Simulation summary

Q: What does r2SCAN give for hexagonal Fe3Zn4 in P63/m, No. 176?
A: The volume is 12.8 Å³/atom.